GeSi₂ in P1, triclinic, antimony on the germanium site (next to 1 Ge and 3 Si), substituted fraction x = 1/8; DFT (r2SCAN) (remark: doubtful: it includes the strain energy of another functional's geometry); substitutional energy 1.07 eV
WSSe in P-6m2, hexagonal, bismuth on the selenium site, substituted fraction x = 1/8; PBE+D3(BJ); substitutional energy 2.43 eV
La₂Pt₃AuSi₄ in C2, monoclinic, aluminum on the silicon site (site 1 of 2), substituted fraction x = 1/12; DFT-PBEsol; substitutional energy -0.15 eV
2H-TaS2 in P63/mmc, Br substituting for S, 1 in 16; rev-vdW-DF2 (remark: doubtful: it includes the strain energy of another functional's geometry); substitutional energy -0.17 eV
SnMoS₄ in P-6m2, hexagonal, selenium on the sulfur site (next to 3 Mo), substituted fraction x = 1/16; PBE+D3(BJ); substitutional energy 0.28 eV
cubic zinc telluride, selenium on the tellurium site, substituted fraction x = 1/16; DFT (LDA) (remark: doubtful); substitutional energy -0.42 eV
Ge3Si3N8 in P-6, Sb substituting for Si, 1 in 6; PBE+D3(BJ) (remark: doubtful: it includes the strain energy of another functional's geometry); substitutional energy 5.97 eV
TiWAl6 in P4/mmm, Nb substituting for Ti, 1 in 4; MACE-MPA-0 (machine-learned potential); substitutional energy -0.16 eV
TaWS₂Se₂ in P3m1, trigonal, iodine on the selenium site (next to 3 W), substituted fraction x = 1/8; PET-OMat-S (machine-learned potential) (remark: doubtful: it includes the strain energy of another functional's geometry); substitutional energy 1.60 eV
hcp silver, silicon substitutional, substituted fraction x = 1/36; DFT (LDA) (remark: doubtful: it includes the strain energy of another functional's geometry); substitutional energy 0.04 eV
K₃Ta₂NbO₉ in P4/mmm, tetragonal, fluorine on the oxygen site (site 2 of 4), substituted fraction x = 1/36; SevenNet-0 (machine-learned potential); substitutional energy -0.80 eV
Sn2SeS3 in R-3m, Te substituting for S, 1 in 12; DFT-PBE; substitutional energy 0.63 eV
TaSnS₂Se₂ in Pm, monoclinic, chlorine on the selenium site (next to 2 Sn and 1 Ta), substituted fraction x = 1/8; PET-MAD-S 1.6 (machine-learned potential) (remark: doubtful: it includes the strain energy of another functional's geometry); substitutional energy -1.04 eV
Mo in Im-3m, Hf substituting for Mo, 1 in 32; DFT-PBE; substitutional energy -0.43 eV
chalcopyrite CuInSe2 in I-42d, Ti substituting for In, 1 in 8; DFT-PBE (remark: doubtful: it includes the strain energy of another functional's geometry); substitutional energy -0.52 eV
GeIn2Te4, I substituting for Te (3-fold site) in a sheet, 1 in 16; DFT-PBEsol (remark: doubtful); substitutional energy -0.92 eV